Simulation summary

Q: What does ωB97M-V//r2SCAN+rVV10 give for the reaction Al* + 3 F* + 2 SiI4(g) → Al vacancy + AlFI2(g) + 2 SiFI3(g) at a top Al atom (originally bonded to 5 F) on α-AlF3(11-20) (periodic surface cell, 1.39 nm² in area) (remark: r2SCAN+rVV10 missed its lab check on which materials etch)?
A: The overall reaction energy per atom removed is 3.56 eV.